Simulation summary

At the MACE-MPA-0 (machine-learned potential) level, Sr3TiAl2O9 (space group P-3m1) shows a bulk modulus B of 157 GPa.

According to DFT (PBEsol), ordered Si2.5Ge1.5C (space group R3m, no. 160) has a Debye temperature derived from elastic moduli of 467.6 K.

At the DFT (PBEsol) level, RbMgZnBO3Br2 (space group R3, no. 146) (on the lattice of KMgZnBO3Br2) shows a frequency of the lowest Γ-point optical mode (negative values denote imaginary frequencies) of 28.72 cm^-1.

At the DFT (PBEsol) level, ZrNbV2Ge2 (space group P4mm) (remark: without LO-TO splitting) shows a top zone-centre optical mode of 322 cm^-1.